Computed values

Crystal	Case	Method	Remark	Result
porous organosilicate glass (SiCOH) with two methyl groups to three Si (modelled as Si27C18O45H54)	one Kr atom, at one cell's lowest site, centred 3.05 Å from the nearest atom of the undisturbed glass, closest contact Kr to H 3.11 Å, at rest	r²SCAN+rVV10	the glass is a bond-switching model	krypton partial charge from Bader analysis 0.00 e; max. glass-atom displacement 0.16 angstrom; glass strain energy 0.00 eV
Si2N2O in the amorphous state	one Kr atom, lowest-energy interstitial site of one cell, centre 3.21 Å from the nearest pristine host atom, shortest contact with the host Kr···O 3.26 Å, static configuration	r²SCAN+rVV10	a learned potential made the glass	krypton partial charge from Bader analysis 0.00 e; max. glass-atom displacement 0.05 angstrom; glass strain energy 0.01 eV
C96H54 model of a-C:H at 36 at% H	one Kr atom, transition structure at the limiting constriction of one cell, ring size 21 (all C), centered 1.72 Å from the closest atom of the pristine network, guest–host d_min = 2.11 Å for Kr···H	r²SCAN+rVV10	the glass is a bond-switching model	krypton partial charge from Bader analysis 0.02 e; max. glass-atom displacement 0.57 angstrom; glass strain energy 0.90 eV
Si3N4 in the amorphous state	one Kr atom, lowest-energy interstitial site of one cell, centre 2.68 Å from the nearest pristine host atom, shortest contact with the host Kr···Si 2.77 Å, static configuration	r²SCAN+rVV10	a learned potential made the glass	krypton partial charge from Bader analysis -0.01 e; max. glass-atom displacement 0.14 angstrom; glass strain energy 0.26 eV
fluorosilicate glass (SiOF) with 7% F (modelled as Si36F8O68)	one Kr atom, at one cell's lowest site, centred 3.07 Å from the nearest atom of the undisturbed glass, closest contact Kr to F 3.13 Å, at rest	r²SCAN+rVV10	the glass is a bond-switching model	krypton partial charge from Bader analysis 0.02 e; max. glass-atom displacement 0.10 angstrom; glass strain energy 0.01 eV
densified glassy SiO2	one Kr atom, transition-state structure in the ring of 8 Si and 8 O forming one cell's limiting constriction, whose centre lies 1.69 Å from the nearest atom of the undistorted network, shortest contact 2.60 Å from guest Kr to host O	r²SCAN+rVV10	the glass is a bond-switching model	krypton partial charge from Bader analysis 0.02 e; max. glass-atom displacement 1.03 angstrom; glass strain energy 1.30 eV; ΔE_strain remaining in the host after gas removal 0.08 eV
amorphous HfSiO4	one Kr atom, at one cell's lowest site, centred 3.32 Å from the nearest atom of the undisturbed glass, closest contact Kr to O 3.38 Å, at rest	r²SCAN+rVV10	a learned potential made the glass	krypton partial charge from Bader analysis 0.01 e; max. glass-atom displacement 0.08 angstrom; glass strain energy 0.00 eV
sp²-bonded amorphous phase of BN	one Kr atom, one cell's bottleneck, TS, ring atoms: 7 B + 7 N, center to nearest atom of undisturbed glass: 1.55 Å, shortest contact: Kr–B 2.43 Å	r²SCAN+rVV10	the glass is a bond-switching model; bonds of the glass change	krypton partial charge from Bader analysis 0.01 e; max. glass-atom displacement 1.12 angstrom; glass strain energy 2.14 eV
amorphous Si4O5N2	one Kr atom, at one cell's lowest site, centred 2.63 Å from the nearest atom of the undisturbed glass, closest contact Kr to O 2.85 Å, at rest	r²SCAN+rVV10	a learned potential made the glass	krypton partial charge from Bader analysis 0.02 e; max. glass-atom displacement 0.23 angstrom; glass strain energy 0.11 eV
Al2O3 in the amorphous state	one Kr atom, TS geometry at one supercell's bottleneck, centred 1.73 Å from the nearest atom of the empty host, with a closest Kr–O contact of 2.57 Å	r²SCAN+rVV10	a learned potential made the glass; bonds of the glass change; the gas only turns or shifts at the saddle; one of the path's saddles is unconfirmed, so the barrier may be too low; a lower path may be missing	krypton partial charge from Bader analysis -0.02 e; max. glass-atom displacement 1.45 angstrom; glass strain energy 5.71 eV; ΔE_strain remaining in the host after gas removal 2.98 eV
ZrO2 in the amorphous state	one Kr atom, transition-state structure in the ring of 5 Zr and 5 O forming one cell's limiting constriction, whose centre lies 1.79 Å from the nearest atom of the undistorted network, shortest contact 2.52 Å from guest Kr to host O	r²SCAN+rVV10	a learned potential made the glass; bonds of the glass change; a lower path may be missing	krypton partial charge from Bader analysis 0.01 e; max. glass-atom displacement 3.04 angstrom; glass strain energy 4.16 eV; ΔE_strain remaining in the host after gas removal 2.97 eV